First-principles data

At the rSCAN level, CdAl (Fd-3m) (remark: doubtful: it includes the strain energy of another functional's geometry) shows a ΔH<sub>f</sub> of 0.26 eV atom⁻¹. According to PBEsol, Ni<sub>2</sub>Sn (P6<sub>3</sub>/mmc, no. 194) has a ΔH<sub>f</sub> of -0.21 eV atom⁻¹. At the LDA level, full-Heusler LiPd<sub>2</sub>Ge shows a ΔH<sub>f</sub> of -0.65 eV atom⁻¹. At the PBEsol level, Hf<sub>2</sub>TiNiSi<sub>4</sub> (Pm, no. 6) shows a ΔH<sub>f</sub> of -0.59 eV atom⁻¹. According to r²SCAN, Al4AsPSb2 (Fmm2) (remark: doubtful: it includes the strain energy of another functional's geometry) has a ΔH<sub>f</sub> of -0.45 eV atom⁻¹. At the LDA level, CoIn<sub>3</sub> (P6<sub>3</sub>/mmc, no. 194) (remark: doubtful: it includes the strain energy of another functional's geometry) shows a ΔH<sub>f</sub> of 0.30 eV atom⁻¹. According to SevenNet-l3i5 (machine-learned potential), ordered K<sub>0.5</sub>Na<sub>0.5</sub>TaO<sub>3</sub> (P4/mmm, no. 123) has a ΔH<sub>f</sub> of -2.65 eV atom⁻¹. At the PET-OMAD-S (machine-learned potential) level, Mg<sub>3</sub>B<sub>5</sub>C (Amm2, no. 38) shows a ΔH<sub>f</sub> of -0.13 eV atom⁻¹. According to rev-vdW-DF2, NbPt<sub>2</sub>Si<sub>3</sub> (Pmc2<sub>1</sub>, no. 26) has a ΔH<sub>f</sub> of -0.64 eV atom⁻¹. At the MACE-MPA-0 (machine-learned potential) level, K<sub>3</sub>NbO<sub>8</sub> (I-42m, no. 121) shows a ΔH<sub>f</sub> of -1.55 eV atom⁻¹. According to r²SCAN, ordered LuGa<sub>0.5</sub>Al<sub>0.5</sub>O<sub>3</sub> (Cm, no. 8) (remark: doubtful: it includes the strain energy of another functional's geometry) has a ΔH<sub>f</sub> of -3.22 eV atom⁻¹. At the MACE-MPA-0 (machine-learned potential) level, HfMoCN (P3m1) (remark: doubtful: it relaxed to a cell whose proportions differ from the given one's by over 8%) shows a ΔH<sub>f</sub> of -0.77 eV atom⁻¹. At the PET-OMat-S (machine-learned potential) level, Au<sub>4</sub>Ag<sub>5</sub>Sb<sub>3</sub> (P3m1, no. 156) shows a ΔH<sub>f</sub> of 0.04 eV atom⁻¹. According to r²SCAN, Cd6S2Se3Te (P3m1) has a ΔH<sub>f</sub> of -0.71 eV atom⁻¹. At the vdW-DF-cx level, a two-dimensional (2D) nanosheet of WTaS<sub>4</sub> shows a ΔH<sub>f</sub> of -1.08 eV atom⁻¹. At the PBE level, PbBiO<sub>3</sub> (Pm-3m, no. 221) (remark: doubtful: it includes the strain energy of another functional's geometry) shows a ΔH<sub>f</sub> of -0.87 eV atom⁻¹. According to PBE, ordered Hf<sub>0.5</sub>Zr<sub>0.5</sub>N (P4/nmm, no. 129) has a ΔH<sub>f</sub> of -1.76 eV atom⁻¹. According to PET-OMAD-S+D3(BJ) (machine-learned potential), ordered In<sub>0.25</sub>Ga<sub>0.75</sub>Se (P3m1, no. 156) has a ΔH<sub>f</sub> of -0.48 eV atom⁻¹. According to r²SCAN, CuAsTe (Pnma) has a ΔH<sub>f</sub> of -0.08 eV atom⁻¹. According to LDA, Co<sub>3</sub>NiGeSi<sub>3</sub> (Pm, no. 6) (remark: doubtful: it includes the strain energy of another functional's geometry) has a ΔH<sub>f</sub> of -0.56 eV atom⁻¹. According to PBEsol, ZrMnSn<sub>2</sub> (Pmm2, no. 25) (spins ferromagnetic) has a ΔH<sub>f</sub> of -0.11 eV atom⁻¹. At the r²SCAN level, TiWTe8 (P422) (remark: doubtful: it includes the strain energy of another functional's geometry) shows a ΔH<sub>f</sub> of -0.19 eV atom⁻¹. At the PBEsol level, ordered NiGe<sub>0.125</sub>Si<sub>0.875</sub> (Pm, no. 6) shows a ΔH<sub>f</sub> of -0.56 eV atom⁻¹. At the rev-vdW-DF2 level, ordered W<sub>0.5</sub>Mo<sub>0.5</sub>SeTe (P-6m2, no. 187) shows a ΔH<sub>f</sub> of -0.34 eV atom⁻¹. At the SevenNet-l3i5 (machine-learned potential) level, SiPb (P6<sub>3</sub>/mmc, no. 194) shows a ΔH<sub>f</sub> of 0.68 eV atom⁻¹. At the r²SCAN level, C15 CaAl2 (Fd-3m) shows a ΔH<sub>f</sub> of -0.36 eV atom⁻¹. Measurements on it find a formation enthalpy of -100 kJ/mol. At the PBEsol level, ordered Ta<sub>0.5</sub>Nb<sub>0.5</sub>AsO<sub>5</sub> (Pm, no. 6) shows a ΔH<sub>f</sub> of -1.79 eV atom⁻¹. According to PBE, WVGe<sub>2</sub> (Pmm2, no. 25) has a ΔH<sub>f</sub> of 0.04 eV atom⁻¹. According to revPBE, Ti<sub>3</sub>Nb<sub>3</sub>Al<sub>2</sub>C<sub>4</sub> (P3m1, no. 156) (remark: doubtful: it includes the strain energy of another functional's geometry) has a ΔH<sub>f</sub> of -0.73 eV atom⁻¹. At the PBE level, La<sub>2</sub>NiTi<sub>3</sub>O<sub>10</sub> (I-4m2, no. 119) (remark: doubtful: it includes the strain energy of another functional's geometry) shows a ΔH<sub>f</sub> of -2.87 eV atom⁻¹. According to PBE, La<sub>2</sub>GeMoN<sub>4</sub> (P-6m2, no. 187) has a ΔH<sub>f</sub> of -0.33 eV atom⁻¹. According to revTPSS, In<sub>2</sub>AlP<sub>2</sub>As (P3m1, no. 156) (remark: doubtful: it includes the strain energy of another functional's geometry) has a ΔH<sub>f</sub> of -0.26 eV atom⁻¹.